The neutral point defect Va_Ag (site 3 of 3) in Ag₅Zn₂Ga₄ (space group P1̄, no. 2) (33-atom supercell) was studied in SOGGA, where its density of states within about 0.4 eV of the Fermi level equals 0.284 states/eV per atom.

NaAgCdSe₂ (space group P3m1, no. 156) was studied in rMS-RPBEl, where its calculated band gap equals 0.2 eV.

Within HSE, V5InB2 (space group Immm) is found to have a density of states within about 0.4 eV of the Fermi level of 0.340 states/eV per atom.

Within SCAN+rVV10, LuTeH (space group P6̄m2, no. 187) is found to have a calculated band gap of 1.7 eV.